DFT results

[RPBE//r²SCAN+rVV10] otherwise bare β2(2×4)-reconstructed InAs(001) surface, reaction AsH2C(CH3)3(g) + CH3* → AsHC(CH3)3* + CH4(g) (exchange with a surface group; the molecule's H atom bonds to the surface group's C atom, and the rest of the molecule stays on the surface) at a surface In atom at the trench's edge, H* on an As next to the site, 2.96 nm² cell (remark: not checked against measurements): activation energy from the adsorbed state = 1.22 eV, transition-state energy relative to the separated reactants = 1.23 eV, activation energy of the reverse reaction starting from the adsorbed products = 1.37 eV
[r²SCAN with semicore states] a-InGaO (In:Ga = 1:2), O atom (bonded to 1 In and 2 Ga at 1.83 to 2.03 Å), quenched, defect-free, sample ID 4 (remark: such values missed their lab check; a learned potential made the glass): oxygen-17 quadrupolar coupling C_Q = 5.31 MHz